{"compound": "SbTe", "space_group": "Fm-3m", "method": "DFT (PBE)", "calculated band gap [eV]": 0.00}
{"compound": "HgS2Se2Zn3", "space_group": "Cm", "system": "+1.5% strain along [100], no Poisson relaxation", "method": "HSE06@PBE", "calculated band gap [eV]": 1.31}
{"compound": "Mg3P2", "space_group": "P-3m1", "method": "GW (G0W0@PBE)", "calculated band gap [eV]": 1.77, "experiment": "Mg3P2 (Ia-3): band gap 1.6 eV (approximate value)"}
{"compound": "Be2ScSi2Ta", "space_group": "P-3m1", "system": "at 4 gigapascals", "method": "rSCAN", "calculated band gap [eV]": 0.00}
{"compound": "ordered Cd0.5Hg0.5Te", "space_group": "P3m1", "system": "at 2 gigapascals", "method": "hybrid DFT (HSE06)", "calculated band gap [eV]": 0.58}
{"compound": "O5TaV", "space_group": "P21/m", "system": "-3% strain along [100], no Poisson relaxation", "method": "DFT (PBEsol)", "calculated band gap [eV]": 1.49}
{"compound": "KH2PO3Te", "space_group": "Cm", "system": "-1.2% uniaxial strain along [010]", "method": "HSE06@PBE", "calculated band gap [eV]": 4.08}
{"compound": "BaTi2SnS6", "space_group": "P4/mmm", "system": "at 1 GPa", "method": "DFT (r2SCAN)", "calculated band gap [eV]": 0.00}